At the Boltzmann equation in PET-OMat, on a structure that the potential relaxed and DFT didn't level, MgAlCrO4 spinel (space group Imma, No. 74) (temperature: 600) shows an average phonon broadening relative to mode frequency at 600 K from the BTE with a machine-learning force field of 1.61 %, a coherence fraction κC/κL at 600 K (MLIP, BTE) of 5.53 %, a fraction of the scattering of heat-carrying phonons arising from four-phonon (4ph) processes at 600 K in a Boltzmann transport calculation with a machine learning interatomic potential (MLIP) of 5.9 % and a Λ at κ_cum/κL = 0.5 (MLP-based phonon BTE, 600 K) of 43.2 nm.